Task: estimate the GW (G0W0@PBEsol) result for Mg₂SnCdSe₄ in C2/m (-1.5% equibiaxial strain in (010)).
Answer: theoretical smallest direct gap 2.074 eV

Task: estimate the r2SCAN-L result for LuSiO in R3̄m (+2.25% shear deformation between [112̄0] and [11̄00]).
Answer: theoretical smallest direct gap 1.224 eV